First-principles data

## Si (space group Fd-3m), Au on Si's site at the 90° Shockley partial, Burgers vector 1/6⟨112⟩, line along ⟨110⟩, glide plane (111), core structure: glide set, with the double-period reconstruction, one defect per 15.4 Å of line
DFT (r2SCAN) results
remark: not checked against measurements
0/-1 charge-state transition energy at the dislocation core, referenced to the bulk valence band edge: 0.14 eV
+1/0 charge-state transition energy in the bulk crystal, away from the dislocation, referenced to the bulk valence band edge: 0.14 eV
0/-1 charge-state transition energy in the bulk crystal, away from the dislocation, referenced to the bulk valence band edge: 0.50 eV